Simulation summary

compound & case & functional & remark & result \\
\hline
aqueous cleavage of the Si-O bond of Si(OSi(OH)3)2F-OSi(OH)3 (a cluster model of SiO2) by OH⁻ & 3 further explicit waters, etchant at 1 mol/L, associative path & PBE0-D3(BJ)/SMD//B3LYP-D4 & this method missed its lab check & Gibbs energy of the first intermediate relative to the separated reactants (adduct, 25 °C) 6.5 kJ/mol; Gibbs energy of the second intermediate relative to the separated reactants (adduct, 25 °C) -32.2 kJ/mol; Gibbs energy of the third transition state relative to the separated reactants (Si-O breaks, 25 °C) -7.0 kJ/mol \\
the aqueous oxidation of the Si-H bond of Si(SiH3)(SnH3)(OH)-H (a cluster model of SiGeSn) by peracetic acid & 3 further explicit waters, etchant at 1 mol/L, multistep oxidation & ωB97M-V/SMD//B3LYP-D4 & this method missed its lab check & Gibbs energy of the first intermediate relative to the separated reactants (adduct, 25 °C) 63.3 kJ/mol; Gibbs energy of the second transition state relative to the separated reactants (2 H transfers, 25 °C) 72.7 kJ/mol; Gibbs energy of the second intermediate relative to the separated reactants (adduct, 25 °C) 26.9 kJ/mol; Gibbs energy of the third transition state relative to the separated reactants (H-O forms, Si-H breaks, O-O breaks and 3 H transfers, 25 °C) 99.8 kJ/mol \\
the aqueous cleavage of the Si-N bond of Si(NH2)F2-N(SiH3)2 (a cluster model of silicon nitride) by H3PO4 & 3 further explicit waters, etchant at 1 mol/L, associative path & LC-ωPBE-D3(BJ)/SMD//B3LYP-D4 & this method missed its lab check & Gibbs energy of the first intermediate relative to the separated reactants (adduct, 25 °C) 20.8 kJ/mol \\
Ga–N bond cleavage in Ga(OH)$_2$(H$_2$O)-NHGa(OH)$_2$(H$_2$O) (a cluster model of GaN) by HF$_2$⁻ in aqueous solution & 3 further explicit waters, etchant at 1 mol/L, a path on which the metal first binds the new group & r²SCAN-D4/SMD//B3LYP-D4 & this method missed its lab check; includes the metal's uptake of water; the metal may hold too few waters; forms with a further bridge, which can be much lower, were left out & Gibbs energy of the first intermediate relative to the separated reactants (with the bond whole and a new group other than water on the metal, 25 °C) -33.0 kJ/mol; Gibbs energy of the second transition state relative to the separated reactants (Ga-F forms and 2 H transfers, 25 °C) -23.2 kJ/mol; Gibbs energy of the third transition state relative to the separated reactants (Ga-N breaks, 25 °C) 8.2 kJ/mol \\